We ran transition-state theory on PBE0-D3(BJ) on the gas-phase reaction GeMe3(NHEt) → GeHMe3 + HN=CHMe (remark: not checked against measurements) and found that its log10 of the high-pressure rate constant in s⁻¹ (200 °C) is -20.0, its log10 of the high-pressure rate constant in s⁻¹ (300 °C) is -14.3 and its log10 of the high-pressure rate constant in s⁻¹ (400 °C) is -10.2.

When the gas-phase reaction Ge(NMe2)4 → GeH(NMe2)3 + MeN=CH2 is calculated with transition-state theory on CCSD(T)//PBE0-D3(BJ) (remark: not checked against measurements), the log10 of the high-pressure rate constant in s⁻¹ (200 °C) is -20.9, the log10 of the high-pressure rate constant in s⁻¹ (300 °C) is -14.8 and the log10 of the high-pressure rate constant in s⁻¹ (400 °C) is -10.5.

When the gas-phase reaction InMe2(NiPr2) → InHMe2 + iPrN=CMe2 is calculated with transition-state theory on ωB97M(2)//PBE0-D3(BJ) (remark: not checked against measurements), the log10 of the high-pressure rate constant in s⁻¹ (200 °C) is -0.9, the log10 of the high-pressure rate constant in s⁻¹ (300 °C) is 1.6 and the log10 of the high-pressure rate constant in s⁻¹ (400 °C) is 3.4.

We ran transition-state theory on ωB97M-V//PBE0-D3(BJ) on the gas-phase reaction Si(NEt2)4 → SiH(NEt2)3 + EtN=CHMe (remark: not checked against measurements) and found that its log10 of the high-pressure rate constant in s⁻¹ (200 °C) is -23.3, its log10 of the high-pressure rate constant in s⁻¹ (300 °C) is -16.8 and its log10 of the high-pressure rate constant in s⁻¹ (400 °C) is -12.3.

We ran transition-state theory on ωB97M-V//PBE0-D3(BJ) on the gas-phase reaction Si(NHMe)(NMe2)3 → SiH(NMe2)3 + HN=CH2 (remark: not checked against measurements) and found that its log10 of the high-pressure rate constant in s⁻¹ (200 °C) is -24.7, its log10 of the high-pressure rate constant in s⁻¹ (300 °C) is -18.2 and its log10 of the high-pressure rate constant in s⁻¹ (400 °C) is -13.7.

We ran transition-state theory on CCSD(T)//PBE0-D3(BJ) on the gas-phase reaction ZnH(NEt2) → ZnH2 + EtN=CHMe (remark: not checked against measurements) and found that its log10 of the high-pressure rate constant in s⁻¹ (200 °C) is -4.7, its log10 of the high-pressure rate constant in s⁻¹ (300 °C) is -1.4 and its log10 of the high-pressure rate constant in s⁻¹ (400 °C) is 0.9.

We ran transition-state theory on ωB97M(2)//PBE0-D3(BJ) on the gas-phase reaction ZnCl(NHMe) → ZnHCl + HN=CH2 (remark: not checked against measurements) and found that its log10 of the high-pressure rate constant in s⁻¹ (200 °C) is -8.3, its log10 of the high-pressure rate constant in s⁻¹ (300 °C) is -4.6 and its log10 of the high-pressure rate constant in s⁻¹ (400 °C) is -2.0.

We ran transition-state theory on r²SCAN-D4//PBE0-D3(BJ) on the gas-phase reaction SiH3(NC4H8) → SiH2 + pyrrolidine (NC4H8: pyrrolidino) (remark: not checked against measurements; the saddle lies below the separated products) and found that its log10 of the high-pressure rate constant in s⁻¹ (200 °C) is -15.1, its log10 of the high-pressure rate constant in s⁻¹ (300 °C) is -10.0 and its log10 of the high-pressure rate constant in s⁻¹ (400 °C) is -6.5.

When the gas-phase reaction ZrCl3(OEt) → ZrHCl3 + MeCHO is calculated with transition-state theory on CCSD(T)//PBE0-D3(BJ) (remark: not checked against measurements; the saddle lies below the separated products), the log10 of the high-pressure rate constant in s⁻¹ (200 °C) is -11.6, the log10 of the high-pressure rate constant in s⁻¹ (300 °C) is -6.7 and the log10 of the high-pressure rate constant in s⁻¹ (400 °C) is -3.6.

We ran transition-state theory on CCSD(T)//PBE0-D3(BJ) on the gas-phase reaction SnCl3(OEt) → SnCl3(OH) + C2H4 (remark: not checked against measurements) and found that its log10 of the high-pressure rate constant in s⁻¹ (200 °C) is -13.0, its log10 of the high-pressure rate constant in s⁻¹ (300 °C) is -8.2 and its log10 of the high-pressure rate constant in s⁻¹ (400 °C) is -4.8.

We ran transition-state theory on CCSD(T)//PBE0-D3(BJ) on the gas-phase reaction Hf(NMe2)3(OEt) → Hf(NMe2)3(OH) + C2H4 (remark: not checked against measurements) and found that its log10 of the high-pressure rate constant in s⁻¹ (200 °C) is -18.3, its log10 of the high-pressure rate constant in s⁻¹ (300 °C) is -12.7 and its log10 of the high-pressure rate constant in s⁻¹ (400 °C) is -8.8.

When the gas-phase reaction SiMe3(OiPr) → SiHMe3 + Me2CO is calculated with transition-state theory on ωB97M-V//PBE0-D3(BJ) (remark: not checked against measurements), the log10 of the high-pressure rate constant in s⁻¹ (200 °C) is -19.5, the log10 of the high-pressure rate constant in s⁻¹ (300 °C) is -13.8 and the log10 of the high-pressure rate constant in s⁻¹ (400 °C) is -9.8.

When the gas-phase reaction AlMe2Et → AlHMe2 + C2H4 is calculated with transition-state theory on ωB97M-V//PBE0-D3(BJ) (remark: not checked against measurements), the log10 of the high-pressure rate constant in s⁻¹ (200 °C) is -3.0, the log10 of the high-pressure rate constant in s⁻¹ (300 °C) is -0.4 and the log10 of the high-pressure rate constant in s⁻¹ (400 °C) is 1.5.

We ran transition-state theory on CCSD(T)//PBE0-D3(BJ) on the gas-phase reaction Zr(NEtMe)(OMe)3 → ZrH(OMe)3 + MeN=CHMe (remark: not checked against measurements; the saddle lies below the separated products) and found that its log10 of the high-pressure rate constant in s⁻¹ (200 °C) is -5.0, its log10 of the high-pressure rate constant in s⁻¹ (300 °C) is -1.8 and its log10 of the high-pressure rate constant in s⁻¹ (400 °C) is 0.4.

We ran transition-state theory on ωB97M-V//PBE0-D3(BJ) on the gas-phase reaction GeH3(OiPr) → GeH2 + iPrOH (remark: not checked against measurements) and found that its log10 of the high-pressure rate constant in s⁻¹ (200 °C) is -12.6, its log10 of the high-pressure rate constant in s⁻¹ (300 °C) is -8.0 and its log10 of the high-pressure rate constant in s⁻¹ (400 °C) is -4.8.

When the gas-phase reaction GeH3(NEtMe) → GeH3(NHMe) + C2H4 is calculated with transition-state theory on r²SCAN-D4//PBE0-D3(BJ) (remark: not checked against measurements), the log10 of the high-pressure rate constant in s⁻¹ (200 °C) is -15.3, the log10 of the high-pressure rate constant in s⁻¹ (300 °C) is -10.3 and the log10 of the high-pressure rate constant in s⁻¹ (400 °C) is -6.8.

We ran transition-state theory on PBE0-D3(BJ)//ωB97M-V on the gas-phase reaction BH3 → BH + H2 (remark: not checked against measurements; the saddle lies below the separated products) and found that its log10 of the high-pressure rate constant in s⁻¹ (200 °C) is -25.5, its log10 of the high-pressure rate constant in s⁻¹ (300 °C) is -18.5 and its log10 of the high-pressure rate constant in s⁻¹ (400 °C) is -13.5.

When the gas-phase reaction SeH(NCO) → Se + HNCO is calculated with transition-state theory on PBE0-D3(BJ) (remark: not checked against measurements; the products need a change of spin), the log10 of the high-pressure rate constant in s⁻¹ (200 °C) is -6.0, the log10 of the high-pressure rate constant in s⁻¹ (300 °C) is -2.6 and the log10 of the high-pressure rate constant in s⁻¹ (400 °C) is -0.2.

We ran transition-state theory on r²SCAN-D4//PBE0-D3(BJ) on the gas-phase reaction ZnHBr → Zn + HBr (remark: not checked against measurements; the program warned about an electronic state) and found that its log10 of the high-pressure rate constant in s⁻¹ (200 °C) is -14.3, its log10 of the high-pressure rate constant in s⁻¹ (300 °C) is -9.3 and its log10 of the high-pressure rate constant in s⁻¹ (400 °C) is -5.8.

When the gas-phase reaction PH2(NEt2) → PH2(NHEt) + C2H4 is calculated with transition-state theory on ωB97M(2)//PBE0-D3(BJ) (remark: not checked against measurements), the log10 of the high-pressure rate constant in s⁻¹ (200 °C) is -18.6, the log10 of the high-pressure rate constant in s⁻¹ (300 °C) is -13.0 and the log10 of the high-pressure rate constant in s⁻¹ (400 °C) is -9.0.

When the gas-phase reaction SeH(NMe2) → Se + HNMe2 is calculated with transition-state theory on ωB97M(2)//PBE0-D3(BJ) (remark: not checked against measurements; the products need a change of spin), the log10 of the high-pressure rate constant in s⁻¹ (200 °C) is -2.5, the log10 of the high-pressure rate constant in s⁻¹ (300 °C) is 0.2 and the log10 of the high-pressure rate constant in s⁻¹ (400 °C) is 2.1.

We ran transition-state theory on ωB97M(2)//PBE0-D3(BJ) on the gas-phase reaction In(OiPr)3 → In(OH)(OiPr)2 + propene (remark: not checked against measurements) and found that its log10 of the high-pressure rate constant in s⁻¹ (200 °C) is -13.6, its log10 of the high-pressure rate constant in s⁻¹ (300 °C) is -8.6 and its log10 of the high-pressure rate constant in s⁻¹ (400 °C) is -5.1.

When the gas-phase reaction InH2(NHtBu) → InH + tBuNH2 is calculated with transition-state theory on ωB97M-V//PBE0-D3(BJ) (remark: not checked against measurements), the log10 of the high-pressure rate constant in s⁻¹ (200 °C) is -9.8, the log10 of the high-pressure rate constant in s⁻¹ (300 °C) is -5.8 and the log10 of the high-pressure rate constant in s⁻¹ (400 °C) is -2.9.

We ran transition-state theory on PBE0-D3(BJ) on the gas-phase reaction HfCl3(NEt2) → HfHCl3 + EtN=CHMe (remark: not checked against measurements; the saddle lies below the separated products) and found that its log10 of the high-pressure rate constant in s⁻¹ (200 °C) is -6.3, its log10 of the high-pressure rate constant in s⁻¹ (300 °C) is -2.8 and its log10 of the high-pressure rate constant in s⁻¹ (400 °C) is -0.4.